OH-terminated a-SiO2, 4.1 OH/nm², etch step (*O)2Si(OH)2 + HF(g) → (*O)SiF(OH)2 + *OH (HF breaking the Si-O back bond), site with one Si atom initially bonded to four O atoms (1.60, 1.63, 1.64, 1.64 Å), 1.45 nm² surface cell
functional: ωB97M-V//r2SCAN+rVV10 with a CCSD(T) cluster correction
remark: not checked against measurements; one patch of a glass that a learned potential made; one site of one small amorphous model; the surface is metastable, as it has a lower form
E_ads before reaction (negative = bound): -0.68 eV
reaction energy relative to the separated reactants: -0.49 eV

chlorine-passivated (2×1) reconstruction of the germanium (001) surface, outside the reaction site, reaction SiH3CH3(g) → SiH3* + CH3* (dissociative adsorption) at the two atoms of one dimer (bare Ge and bare Ge), 2.56 nm² simulation cell
functional: rev-vdW-DF2//r2SCAN+rVV10
remark: not checked against measurements
E_ads before reaction (negative = bound): -0.82 eV
reaction energy from separated reactants to product: -1.40 eV